rhombohedral Cl6Cs4Pb in #167, positive charge carriers (holes) by r²SCAN with spin–orbit coupling (remark: The holes are so heavy that they may hop rather than move in bands, which the calculation assumes) -> S at carrier concentration 1e+18 cm⁻³ and T = 300 K 744 μV/K, S at carrier concentration 1e+19 cm⁻³ and T = 300 K 546 μV/K, S at carrier concentration 1e+20 cm⁻³ and T = 300 K 347 μV/K, S at carrier concentration 1e+21 cm⁻³ and T = 300 K 142 μV/K